When the etch step *IrCl2 + *Cl → IrCl3(g) (the Ir is an adatom, and takes Cl from the terrace) on Ir(111) with 5.9 Cl/nm² on the terrace (simulation cell with a 1.02 nm² cross-section parallel to the surface) is calculated with transition-state theory on r2SCAN+rVV10 (remark: not checked against measurements; the products lie above the transition state), the log10 of the first-order rate constant k (s⁻¹) for crossing the barrier at 25 °C is 7.2, the log10 of the first-order rate constant k (s⁻¹) for crossing the barrier at 250 °C is 9.4 and the log10 of the first-order rate constant k (s⁻¹) for crossing the barrier at 600 °C is 10.7.
When the etch step (*Si)2GeF2 → the surface without it + GeF2(g) (GeF2 leaving; once the site has reacted with 1 F2; Ge in place of the reacting Si atom) on Si(100)-(2×1):F with one F on each dimer atom (simulation cell with a 1.18 nm² cross-section parallel to the surface) is calculated with transition-state theory on RPBE//r2SCAN+rVV10 (remark: r2SCAN+rVV10 missed its lab check on barriers; the products lie above the transition state), the log10 of the first-order rate constant k (s⁻¹) for crossing the barrier at 25 °C is -12.5, the log10 of the first-order rate constant k (s⁻¹) for crossing the barrier at 250 °C is -1.0 and the log10 of the first-order rate constant k (s⁻¹) for crossing the barrier at 600 °C is 5.1.
We ran transition-state theory on HSE06-D3(BJ)//r2SCAN+rVV10 with a ωB97M-V cluster correction on the reaction N-H* + SiMe3(NHSiMe3) → N-SiMe2(NHSiMe3)* + CH4 (first ligand exchange) on β-Si₃N₄(0001) surface with 6.0 NH₂/nm² and 6.0 NH/nm² (calculated in a cell of 1.50 square nanometers) (remark: r2SCAN+rVV10 missed its lab check on barriers) and found that its log10(k_f/s⁻¹) at 100 °C starting from the adsorbed pre-reaction complex is -19.6, its log10(k_f/s⁻¹) at 200 °C starting from the adsorbed pre-reaction complex is -13.0, its log10(k_f/s⁻¹) at 300 °C starting from the adsorbed pre-reaction complex is -8.8 and its log10(k_f/s⁻¹) at 400 °C starting from the adsorbed pre-reaction complex is -5.8.
We ran transition-state theory on rev-vdW-DF2//r2SCAN+rVV10 on the reaction AsH3(g) → AsH2* + H* (dissociative adsorption) at the two atoms of one dimer (bare Si and bare Si) on clean Si(001)-2x1, one subsurface P just under the site (cell cross-section 2.36 nm² parallel to the surface) (remark: r2SCAN+rVV10 missed its lab check on barriers; a lower path may exist; the adsorbed state is at another site) and found that its lg(k/s⁻¹), adsorbed state → TS, at 400 °C is 8.3, its lg(k/s⁻¹), adsorbed state → TS, at 600 °C is 9.2, its lg(k/s⁻¹), adsorbed state → TS, at 800 °C is 9.8 and its lg(k/s⁻¹), adsorbed state → TS, at 1000 °C is 10.2.